Simulation summary

P on Si's site near the interface of SiO2 on Si(001) (model 3), 1.5 Å into the amorphous SiO2 from interface 2, at a site bonded to 4 O by HSE (remark: one site in one model) -> net spin moment (charge state 0) 1 μB, length of the P atom's shortest bond, to O (charge state 0) 1.607 Å, intrinsic atomic orbital (IAO) charge of the P atom (charge state 0) 1.35 e, largest Hirshfeld spin of one atom, on Si (charge state 0) 0.48 μB
an O vacancy with 2 La in place of 2 Hf beside it near the interface of orthorhombic HfO2(100) on amorphous SiO2, 0.7 Å into the orthorhombic HfO2 from interface 1 by HSE (remark: one site in one model) -> net spin moment (charge state -2) 0.00 μB
P_Si–H complex near the interface between SiO2 and the polar faces of 4H-SiC, depth 0.8 Å in the 4H-SiC, SiO2 on Si-face (0001), interface 1 by HSE (remark: one site in one model) -> net spin moment (charge state +2) 0.00 μB
near-interfacial V_O with a neighboring 2 O → 2 N substitution in the a-SiO2/a-InGaZnO4 stack (model 2), 0.5 Å from interface 2 on the amorphous InGaZnO4 side by HSE (remark: one site in one model; involves a charge at which two N have bonded as N2 or its anion; the defect moves or rebonds away from this site) -> net spin moment (charge state +6) 0.00 μB